a-In-Ga-Mg-O (In:Ga:Mg = 1:1:1) containing an H_i defect, hydroxyl O bridging Mg at 2.11 Å, In at 2.18 Å and Ga at 2.27 Å, 1.94 Å between H and the next-closest O, defect in the -1 state by DFT (r2SCAN) (remark: a learned potential made the glass; this method's wavenumbers just missed their lab check) → harmonic vibrational frequency of the O-H stretch 3615 cm⁻¹, O–H bond length 0.971 angstrom, net atomic charge of H from Bader analysis 0.56 e
a-In-W-Zn-O (In:W:Zn = 3:1:2) containing an H_i defect, hydroxyl O bridging two In at 2.13 and 2.24 Å and one Zn at 2.14 Å, 1.54 Å between H and the next-closest O, defect in the -1 state by DFT (r2SCAN) (remark: a learned potential made the glass; this method's wavenumbers just missed their lab check) → harmonic vibrational frequency of the O-H stretch 2727 cm⁻¹, O–H bond length 1.014 angstrom, net atomic charge of H from Bader analysis 0.62 e